Simulation summary

Formula  System  Theory  Remark  Result
Ti(NH)I4* → Ti(HI)NI3* on N/Ti-terminated TiN(100)  -  r²SCAN+rVV10//rev-vdW-DF2  this method puts whole depositions too far uphill  reaction energy (each species adsorbed separately) 1.35 eV
amorphous hydrogenated silicon carbonitride (a-SiCN:H) containing 21 at.% hydrogen (Si46N32C26H28 model)  reaction Si-C + H2O → Si-OH + H-C of one molecule with one Si-C bond, at one 1.92 Å bond picked for a low transition state, with the attacked Si bonded to 1 H, 1 N and 2 C, and the leaving C to 1 H and 3 Si at angles of 97°, 112° and 133° to the bond  PBE0-D3(BJ) on r²SCAN+rVV10 geometries  the same calculation in r2SCAN+rVV10 missed its lab check on reaction energies; the glass is a bond-switching model; this glass's gap and easiest reactions may be those of defects  reaction energy (from the free gas and the empty glass, negative if favourable) -1.31 eV
SiICH2CHCH2* → CH2CHCH2* + SiI* on Si-terminated PtSi(011) (lattice parameters b < a < c)  -  rev-vdW-DF2  not checked against measurements  reaction energy (each species adsorbed separately) 0.22 eV
*SiBr2Cl2 → *SiBr2Cl + *Cl on t-WSi2(112) (tetragonal phase, Si-terminated)  -  RPBE//rev-vdW-DF2  not checked against measurements  reaction energy (each species adsorbed separately) -1.49 eV
reaction tmm* + O* → CH2C(CH)CH2* + OH* on Ru(10-15)  tmm: trimethylenemethane  RPBE//rev-vdW-DF2  not checked against measurements  reaction energy (each species adsorbed separately) 0.27 eV
reaction of adsorbed MoO2NCl with adsorbed H to produce adsorbed MoO2N and HCl on the Mo/N-terminated (001) surface of β-Mo2N  -  r²SCAN+rVV10//rev-vdW-DF2  this method puts whole depositions too far uphill  reaction energy (each species adsorbed separately) 1.96 eV
otherwise H-covered Si(001)-2×1  reaction Ga(CH3)3(g) → Ga(CH3)2* + CH3* (dissociative adsorption) at the two atoms of one dimer (bare Si and bare Si), 2.36 nm² cell  r²SCAN+rVV10  not checked against measurements  reaction energy (from the separated reactants to the product) -2.93 eV
NH2/NH-terminated amorphous Si3N4 (4.3 NH2/nm², 4.3 NH/nm²)  reaction Ru(tmm)(CO)3 → Ru(tmm)(CO)2* + CO (Ru(tmm)(CO)3 = tricarbonyl(trimethylenemethane)ruthenium), 1.16 nm² of surface per supercell  HSE06-D3(BJ)//r²SCAN+rVV10  not checked against measurements; its edge-sharing tetrahedra may be unusually reactive; one patch of a glass that a learned potential made; the slab has a lower form  reaction energy (from the separated reactants to the adsorbed products) -0.06 eV; reaction energy (from the separated reactants to the separated products) 0.17 eV; desorption energy of the gaseous product 0.23 eV